Simulation summary

r2SCAN gives a (110)-oriented Ca2BeSi2O7 surface (P-421m) (terminated by Ca over 2 O, from the bulk band edges) an E_vac − E_CBM of 0.3 eV. HSE06 gives a (010)-oriented β-MnB4O7 surface (terminated by O over 2 B, Mn, 4 O and 2 O, from the bulk band edges) an E_vac − E_CBM of 0.3 eV. r2SCAN predicts that the (100) surface of BeGeN2 (Pna21) (ending in BeGeN2 over BeGeN2, from the bulk band edges) has an E_vac − E_CBM of 2.1 eV. r2SCAN predicts that the (10-10) surface of SrAs2O6 (P-31m) (ending in 2 O over As, from the bulk band edges) has an E_vac − E_CBM of 4.6 eV.